{"formula": "substitutional Sn on Al sites at the (101)[010] symmetric tilt grain boundary of θ-phase CuAl2", "case": "substituting on the most open Al site, one solute atom per 0.92 nm²", "xc": "r²SCAN", "remark": "not checked against measurements; a lower structure of the clean boundary exists", "segregation energy relative to a substitutional site in bulk CuAl2 (negative = favorable segregation) [eV]": -0.38}